GaAlN2 [P3m1], +2% biaxial strain in the (0001) plane by PBE → electron effective mass 0.25 mₑ
ZrGeO4 [P-4m2] by PBE → electron effective mass 0.26 mₑ
InAlN2 [P3m1] by PBEsol → electron effective mass 0.13 mₑ
SnGeO4 [Pmn21], +1% uniaxial strain along [100] by PBEsol → electron effective mass 0.18 mₑ
LuGa2AlS6 [R3] by LDA → electron effective mass 0.19 mₑ
LiAgTaNbO6 [R3], on the lattice of NaLiTaNbO6 by PBE → electron effective mass 1.28 mₑ
BaSrHf2O6 [P4/mmm] by GLLB-SC → electron effective mass 0.56 mₑ
AlBNAs [R3m] by LDA (remark: doubtful: the gap is so narrow that the bands may be inverted) → electron effective mass 0.33 mₑ